Compound & Space group & Functional & Remark & Result \\
\hline
Al$_{5}$As$_{2}$Sb$_{3}$ & Imm2, No. 44 & GGA-PBEsol & - & lowest q = 0 optical phonon frequency ν$_{opt}$ (minus sign if imaginary) 55.92 cm-1; Tr(κ$_{L}$)/3 at 300 K 27.19 W/(m K); direction-averaged lattice contribution to the thermal conductivity at 300 K with every element isotopically pure 27.57 W/(m K) \\
Cs2K2OAt2 & I4/mmm & GGA-PBEsol & doubtful & ε$_{s}$ 7.4 \\
ZrTi$_{2}$S$_{5}$Se & Cm, No. 8 & rVV10 & without LO-TO splitting & highest Γ-point phonon frequency 342 cm-1 \\
Be$_{2}$Zn$_{2}$SeS$_{3}$ & C2, No. 5 & HSE & doubtful: it includes the strain energy of another functional's geometry & formation energy per atom -1.02 eV per atom \\